silicon carbide in Imm2, orthorhombic, neutral interstitial carbon, 32-atom supercell at -3% equibiaxial strain parallel to (110), C-rich growth conditions by WC (remark: doubtful: it includes the strain energy of another functional's geometry) => formation energy E_f 7.6 eV
Al3Cu2 in P-3m1, trigonal, neutral hydrogen interstitial, 30-atom cell, Al-rich growth conditions by GGA-PBEsol (remark: doubtful: it includes the strain energy of another functional's geometry) => formation energy E_f 0.6 eV
ordered Mg0.6Zn0.4O in C2/m, monoclinic, neutral zinc vacancy, 30-atom cell, μi = μi(pure element) by SevenNet-0+D3(BJ) (machine-learned potential) => formation energy E_f 4.5 eV
ordered W0.75Mo0.25Ge0.25Si1.75 in Pmm2, orthorhombic, neutral silicon vacancy (site 4 of 5), 24-atom cell, μi = μi(pure element) by PET-OMat-S (machine-learned potential) => formation energy E_f 2.3 eV
ordered Mg2Sn0.5Si0.5O4 in F-43m, cubic, neutral oxygen vacancy (next to 1 Si), 28-atom cell, μi = μi(pure element) by r²SCAN => formation energy E_f 6.7 eV
ordered Ga0.2Al0.8As in I-4, tetragonal, neutral arsenic vacancy (next to 3 Al and 1 Ga), 30-atom cell, μi = μi(pure element) by GGA-PBEsol => formation energy E_f 3.8 eV
ordered W0.25Mo0.75Se2 in Pmm2, orthorhombic, neutral selenium vacancy (site 3 of 4), 24-atom cell, μi = μi(pure element) by MACE-MPA-0+D3(BJ) (machine-learned potential) => formation energy E_f 2.9 eV
tungsten phosphide in P-6m2, hexagonal, neutral phosphorus-on-tungsten antisite defect, 36-atom cell, P-rich growth conditions by GGA-PBEsol => formation energy E_f 2.2 eV
Rb3Cs3Cl3IBr2 in Cmm2, orthorhombic, neutral chlorine vacancy (next to 2 Br, 4 Cl, 4 Cs and 4 Rb), 36-atom cell, μi = μi(pure element) by r²SCAN (remark: doubtful: it includes the strain energy of another functional's geometry) => formation energy E_f 4.9 eV
ordered Si0.5Ge0.5 in Pm, monoclinic, neutral hydrogen interstitial, 32-atom cell, Ge-rich growth conditions by PET-MAD-S 1.6 (machine-learned potential) => formation energy E_f 1.3 eV
ordered ZnSe0.5Te0.5 in R3m, rhombohedral, neutral zinc vacancy (next to 3 Se and 1 Te), 28-atom cell, μi = μi(pure element) by optB88-vdW (remark: doubtful: it includes the strain energy of another functional's geometry) => formation energy E_f 2.2 eV
SnSi2Ge3 in P3m1, trigonal, neutral germanium-on-tin antisite defect, 24-atom cell, μi = μi(pure element) by PET-OMAD-S (machine-learned potential) => formation energy E_f -0.3 eV
Al9CuAgIr in P4mm, tetragonal, neutral aluminum vacancy (next to 8 Al and 4 Ir), 24-atom cell, μi = μi(pure element) by PET-OMAD-S (machine-learned potential) => formation energy E_f 0.4 eV
ordered Ge1.5Si1.5N4 in P-6, hexagonal, neutral silicon vacancy, 28-atom cell, μi = μi(pure element) by PET-OMat-S (machine-learned potential) => formation energy E_f 11.2 eV
ordered In0.5Al1.5O3 in R-3, rhombohedral, neutral indium-on-aluminum antisite defect (site 2 of 2), 30-atom cell, μi = μi(pure element) by GGA-PBEsol (remark: doubtful) => formation energy E_f 4.9 eV
MgSnO2 in Pm, neutral O vacancy (site 4 of 6), 24-atom cell, from the pure elements by r²SCAN (remark: doubtful: it includes the strain energy of another functional's geometry) => formation energy E_f 4.5 eV